Simulation summary

Within DFT-r2SCAN, Mo on In's site next to N on O's site in bixbyite In2O3 (Ia-3) (charge +2, C1 symmetry, local vibrational mode: the 4th highest of 4 found about its light atoms, mostly of atoms other than the defect's N, in a phonon gap) is found to have a fraction of the mode's kinetic energy on one O atom 2.85 Å from the defect N atom of 0.23, a fractional contribution to the mode kinetic energy from an O atom in the neighbourhood of the defect of 0.12, a kinetic energy fraction of the mode localized on a Mo neighbor at 1.75 Å from the defect N of 0.10, a proportion of the vibrational mode's kinetic energy localised on the nitrogen of the defect of 0.04 and a fraction of the mode's kinetic energy on one O atom 2.73 Å from the defect N atom of 0.02.
a Si dangling bond (backed by two Si and one O) with added O near the interface of Al2O3 on Si(001) (0.6 Å into the Si from interface 2, the lower (001) face of Si against Al2O3) was studied in HISS (remark: one site in one model; the site was built around H, so may be tight; a lower structure may be missing; the passivant also bonds to other atoms; not checked against measurements), where its passivation energy E_pass vs. molecular O2 (E_F = E_v + E_g/2 of Si, exothermic if negative) equals -5.08 eV and its reaction energy of passivation by H2O with H2 released (negative if exothermic), E_F at mid-gap of Si equals -2.32 eV.
Within HISS, the sulfur–vacancy complex (SO–VO) in m-HfO2 (O sites: CN = 3 to Hf, d_avg = 2.08 Å, and CN = 3 to Hf, d_avg = 2.08 Å, M = 0 μB (q = +2), 1 μB (q = +1), metastable at q = +1) (remark: it has rearranged away from the named sites) is found to have a ΔQ in the one-dimensional configuration coordinate diagram (+2/+1) of 4.18 amu^½ Å and a largest single-atom relaxation between charge states +2 and +1 of 0.29 angstrom.
Within HSE06-D3(BJ)//r2SCAN+rVV10, the reaction O-H* + ZrCl4 → O-ZrCl3* + HCl (first ligand exchange) on chlorinated α-Al2O3(0001) with 5.1 terminal Cl and 5.1 bridging OH per nm² (in-plane supercell area of 1.37 nm²) (remark: r2SCAN+rVV10 missed its lab check on barriers) is found to have an activation energy from the adsorbed state of 1.89 eV, an energy of the activated complex with the isolated reactants taken as zero of 1.34 eV and a reverse activation energy from an intermediate of 0.28 eV.
The silicon–silicon complex (SiZr–SiZr) in m-ZrO2 (charge +1, spin 1/2, about C1 symmetry, nucleus: Zr with 7 O at 2.05 to 2.26 Å, 2.21 Å from the atom with the most spin) was studied in r2SCAN on HSE06 geometries (remark: the isotropic part is numerically unsure by about 3 MHz; the isotropic part lacks core polarization; in a test radical the isotropic part was over 25% off the all-electron value), where its ⁹¹Zr Fermi contact term A_iso equals 10.1 MHz.
P42/nmc tetragonal Hf0.5Zr0.5O2 containing 12.5% titanium on the metal sites (epitaxially strained to the (111) plane of the polar phase at +2% biaxial strain, in its own lowest-energy orientation, single Hf14Zr14Ti4O64 SQS) was studied in r2SCAN+rVV10 (remark: the tetragonal cell is distorted, and is tetragonal only on average), where its mean atomic charge of Ti from Bader analysis equals 2.35 e, its mean atomic charge of Hf from Bader analysis equals 2.73 e, its mean atomic charge of Zr from Bader analysis equals 2.70 e and its mean atomic charge of O from Bader analysis equals -1.33 e.
Within DFT-r2SCAN, Bi on Al's site in Mo3Al (Pm-3n) is found to have a partial charge on bismuth from Bader analysis of -0.51 e, a magnetic moment on the Bi atom of 0 μB, a relaxation volume of 9.0 Å3 and a shortest bismuth-molybdenum distance of 2.84 angstrom.
A C atom (in C10H10LaO3; bonded to H and 2 C; C-C 1.38 to 1.49 Å) of the adsorbed product of the step O-La(C5H5)2* + O3 → O-La(C5H5)(C5H5O3)* (earlier: LaCp3 binds at O-H and loses Cp as CpH) on α-cristobalite SiO2(101) with 4.9 single silanols per nm² (coverage 0.61 per nm²) was studied in r2SCAN on r2SCAN+rVV10 geometries (remark: the product may have lower forms; less sure, as electrons probably drifted into a level that the hole pulls down), where its Bader charge on core-ionised C, counting the hole's positive charge equals -1.25 e and its adsorbate's uptake of Bader electrons in response to core ionisation (overstates the charge transfer) equals 0.14.
Within rev-vdW-DF2, the reaction SiH2I2* → SiH2I* + I* on Si-terminated tetragonal MoSi2(112) precovered with 14.5 F per nm² (1.24 nm² cell) (remark: this method missed its lab check on clean surfaces' barriers; the surface itself rearranges; an adsorbed state may be short-lived; the layer has a lower arrangement that the search missed; the layer rearranges into a higher form than its reference, and a lower one may exist; may include a further rebuilding of the surface; only an estimate, as no saddle converged) is found to have a forward barrier E_a,fwd, referenced to the adsorbed reactant of 4.65 eV.
crystalline GaP (F-43m) containing 6.25 Si_Ga impurities per hundred Ga sites (1.5×10²¹ cm⁻³) (periodic dopants in the neutral charge state, lattice vectors of the r2SCAN-relaxed undoped host, spin-orbit effects omitted) was studied in DFT-r2SCAN (remark: the same calculation in HSE06 missed its lab check), where its theoretical ΔE_g (undoped host, same electron density, jellium background) equals -0.019 eV.
Within HISS, a scandium-on-lanthanum substitution (ScLa) in hexagonal La2O3 (total magnetic moment 1 μB for q = +1 and 0 μB for q = 0) (remark: the host also self-traps holes; such barriers missed their lab check, and real ones can be far lower) is found to have an E_b,p (classical, CC diagram, q = 0 before capture) of 0.00 eV and a Marcus barrier for hole capture in charge state 0 of 0.00 eV.
The scandium–tantalum complex (ScHf–TaHf) in ordered Hf0.5Zr0.5O2 (Pc) (polar o-phase, (001) planes stacked Hf/Zr/Hf/Zr, q = -1, spin state S = 1/2, local symmetry ~C1) was studied in DD-PBE0 on HSE06 geometries, where its net spin magnetization summed over all Hf sites equals 0.01 electrons, its net spin magnetization summed over all O sites equals 0.23 electrons, its net spin magnetization summed over all Sc sites equals 0.00 electrons, its net spin magnetization summed over all Ta sites equals 0.68 electrons and its net spin magnetization summed over all Zr sites equals 0.08 electrons.